Simulation summary

crystal  case  method  remark  result
a 4-atom Nb cluster on bare Si(100), with buckled dimers (p(2×2))  lowest form found, unreacted with the surface  HSE06+D3(BJ)//r²SCAN+rVV10  the same calculation in r2SCAN+rVV10 missed its lab check; an atom lies within the surface; the flat form isn't level  per-atom atomisation energy of the adsorbed cluster into gas-phase atoms, leaving the clean slab 6.26 eV
clean TaC(100) surface with an adsorbed Nb_3 cluster  lowest-lying isomer found, unreacted with the support  PBEsol  the same calculation in r2SCAN+rVV10 missed its lab check; the program warned about an electronic state  per-atom atomisation energy of the adsorbed cluster into gas-phase atoms, leaving the clean slab 6.29 eV
4-atom Sn cluster on Ru(0001) covered by a full monolayer of H in fcc hollow sites  lowest-lying isomer found, unreacted with the support  RPBE  the same calculation in r2SCAN+rVV10 missed its lab check  per-atom atomisation energy of the adsorbed cluster into gas-phase atoms, leaving the clean slab 2.80 eV; splitting energy into 2-atom + 2-atom adsorbed clusters -0.02 eV
cluster of 6 Sn atoms on freestanding single-layer MoS2 with one S vacancy per 16 top-layer S sites  lowest-lying isomer found, unreacted with the support  PBEsol  the same calculation in r2SCAN+rVV10 missed its lab check; the program warned about an electronic state  per-atom atomisation energy of the adsorbed cluster into gas-phase atoms, leaving the clean slab 3.22 eV
2-atom bismuth cluster adsorbed on θ-TaN(0001) whose next N sites are all filled by NH  lowest-lying isomer found, unreacted with the support  PBEsol  the same calculation in r2SCAN+rVV10 missed its lab check; an idealized termination  per-atom atomisation energy of the adsorbed cluster into gas-phase atoms, leaving the clean slab 1.69 eV
a 3-atom Ni cluster on α-cristobalite SiO2(101) with 2.4 OSiMe3 and 2.4 OH per nm²  lowest form found, unreacted with the surface  rev-vdW-DF2  the same calculation in r2SCAN+rVV10 missed its lab check; an atom lies within the surface; rests on an intact structure that is metastable against reacting with the surface; the program warned about an electronic state  per-atom atomisation energy of the adsorbed cluster into gas-phase atoms, leaving the clean slab 2.46 eV
Bi_3 cluster on H-terminated 4H-SiC(0001) (one H per top-layer Si atom)  lowest-lying isomer found, unreacted with the support  PBEsol  the same calculation in r2SCAN+rVV10 missed its lab check  per-atom atomisation energy of the adsorbed cluster into gas-phase atoms, leaving the clean slab 1.90 eV